First-principles data

crystal  functional  energy from the start [eV]
Si: the Si(001) surface with 1 As, 1 P, 1 Si and 2 H added, structure e21d1c  Ours   (PBEsol)  -2.88